Simulation summary

Task: estimate the DFT-PBE result for a 2D sheet of CuSe (P4/nmm) (1-layer).
Answer: electronic density of states near the Fermi level (within about 0.2 eV) 0.634 states/eV per atom

Task: estimate the DFT-PBEsol result for iridium substituting for ruthenium in Al4NiCoRu2 (Cmmm) (dopant: Ir, 25%).
Answer: electronic density of states near the Fermi level (within about 0.4 eV) 0.437 states/eV per atom